MACE-MPA-0+D3(BJ) (machine-learned potential) run on sodium metabismuthate in R3c, #161 finished: lowest zone-center optical phonon frequency (negative if imaginary) = 120.2 1/cm
PET-OMat-S (machine-learned potential) run on LaAu intermetallic in Cmcm, #63, (001) biaxial strain, ε_∥ = +1%, ε_⊥ = 0 finished: lowest zone-center optical phonon frequency (negative if imaginary) = 55.29 1/cm
DFT-PBEsol run on iron aluminum silicide Fe3AlSi in Pm-3m, #221 finished: lowest zone-center optical phonon frequency (negative if imaginary) = -108.2 1/cm
SevenNet-0 (machine-learned potential) run on GeSb2Se4 in I-4m2 finished: lowest zone-center optical phonon frequency (negative if imaginary) = -112.0 1/cm
revPBE run on tantalum niobium carbide TaNb2C3 in R32, #155, uniaxially strained by +3% along [0001] finished: lowest zone-center optical phonon frequency (negative if imaginary) = 134.0 1/cm
PET-OMat-S (machine-learned potential) run on molybdenum ruthenium platinum silicide Mo3RuPt2Si3 in P3m1, #156 finished: lowest zone-center optical phonon frequency (negative if imaginary) = 40.17 1/cm
SevenNet-l3i5 (machine-learned potential) run on strontium copper lead oxide SrCuPbO4 in I4mm, #107 finished: lowest zone-center optical phonon frequency (negative if imaginary) = -73.76 1/cm
DFT (LDA) run on Ca2CuO2Br2, 2D form, +0.8% equibiaxial in-plane strain finished: lowest zone-center optical phonon frequency (negative if imaginary) = 59.32 1/cm
PET-OMat-S (machine-learned potential) run on Sc7AlN8 in R-3m finished: lowest zone-center optical phonon frequency (negative if imaginary) = 81.58 1/cm
PBE+D3(BJ) run on Ga2TeSe in R3m finished: lowest zone-center optical phonon frequency (negative if imaginary) = 23.02 1/cm
MACE-MPA-0 (machine-learned potential) run on Ba8P4OH2 in I4/mmm finished: lowest zone-center optical phonon frequency (negative if imaginary) = -132.1 1/cm
SevenNet-l3i5 (machine-learned potential) run on ZrHf3Si2Ge2 in Pm finished: lowest zone-center optical phonon frequency (negative if imaginary) = 73.78 1/cm
SevenNet-l3i5 (machine-learned potential) run on tin iron niobium oxide Sn2FeNbO6 in P4/mmm, #123 finished: lowest zone-center optical phonon frequency (negative if imaginary) = -208.2 1/cm
DFT-PBEsol run on Ca2STe in P-6m2 finished: lowest zone-center optical phonon frequency (negative if imaginary) = 68.59 1/cm
MACE-MPA-0 (machine-learned potential) run on zirconium platinum nickel silicide ZrPtNiSi2 in I-4m2, #119 finished: lowest zone-center optical phonon frequency (negative if imaginary) = 99.37 1/cm
SevenNet-l3i5 (machine-learned potential) run on Co3PdSi4 in R3 finished: lowest zone-center optical phonon frequency (negative if imaginary) = 113.7 1/cm
PET-OMat-S (machine-learned potential) run on Hg2BiCl in R3m finished: lowest zone-center optical phonon frequency (negative if imaginary) = -40.59 1/cm
SevenNet-l3i5 (machine-learned potential) run on hafnium ruthenium silicide HfRuSi in F-43m, #216, keeping the VRuSi lattice finished: lowest zone-center optical phonon frequency (negative if imaginary) = 162.5 1/cm
PET-MAD-S 1.6 (machine-learned potential) run on cadmium diiodide, 2D form finished: lowest zone-center optical phonon frequency (negative if imaginary) = 50.56 1/cm
MACE-MPA-0 (machine-learned potential) run on Ca2CoO2Cl2 in I4/mmm finished: lowest zone-center optical phonon frequency (negative if imaginary) = 93.87 1/cm
DFT (LDA) run on 1T-TaSe2 in P-3m1 finished: lowest zone-center optical phonon frequency (negative if imaginary) = 156.8 1/cm
PBE+D3(BJ) run on ordered Hf0.5Zr0.5S2 in P2/m, #10 finished: lowest zone-center optical phonon frequency (negative if imaginary) = 64.14 1/cm
PBE+D3(BJ) run on ordered CdS0.75Se0.25 in P3m1, #156 finished: lowest zone-center optical phonon frequency (negative if imaginary) = 24.23 1/cm
PET-OMAD-S (machine-learned potential) run on Ga3Al3PSb5 in P3m1, #156 finished: lowest zone-center optical phonon frequency (negative if imaginary) = 29.41 1/cm
PET-OMat-S (machine-learned potential) run on niobium tungsten sulfide NbWS4, 2D form, +1.5% equibiaxial in-plane strain finished: lowest zone-center optical phonon frequency (negative if imaginary) = 125.9 1/cm
DFT-PBEsol run on α-elemental magnesium, +2% (0001) biaxial strain finished: lowest zone-center optical phonon frequency (negative if imaginary) = 133.2 1/cm
revPBE+U+D4 run on magnesium zinc oxide Mg2ZnO3 in P-3m1, #164, +2% (0001) biaxial strain finished: lowest zone-center optical phonon frequency (negative if imaginary) = 110.5 1/cm, mean clamped-ion dielectric constant = 3.444, long-wavelength refractive index n_∞ averaged over polarisation directions = 1.856, optical birefringence (extraordinary minus ordinary) = 0.011
r2SCAN+rVV10 run on NiB in Cmcm, +1.5% uniaxial strain along [001] finished: lowest zone-center optical phonon frequency (negative if imaginary) = 201.4 1/cm
vdW-DF-cx run on fluorite-type magnesium difluoride finished: lowest zone-center optical phonon frequency (negative if imaginary) = 290.8 1/cm
MACE-MPA-0+D3(BJ) (machine-learned potential) run on ordered In1.5Al0.5O3 in Cm, #8 finished: lowest zone-center optical phonon frequency (negative if imaginary) = -64.35 1/cm
SevenNet-l3i5 (machine-learned potential) run on PNbS4 in I-4, #82, +1% (001) biaxial strain finished: lowest zone-center optical phonon frequency (negative if imaginary) = 68.88 1/cm
MACE-MPA-0 (machine-learned potential) run on CoNi3GeSi3 in Pm, #6 finished: lowest zone-center optical phonon frequency (negative if imaginary) = 134.4 1/cm